DFT results

C49 TiSi2, +1% biaxial strain in the (100) plane by HISS → computed band gap 0.00 eV; vs observed: unstrained TiSi2 (C49, Cmcm): band gap = 0 eV (metallic, no gap)
rhombohedral RbIBr2 in #166, on the lattice of CsIBr2 by HSEsol → computed band gap 2.84 eV
hexagonal CaLiP in #194 by N12-SX → computed band gap 1.86 eV
tetragonal Ti5Rh4Ag in #123 by LDA → computed band gap 0.00 eV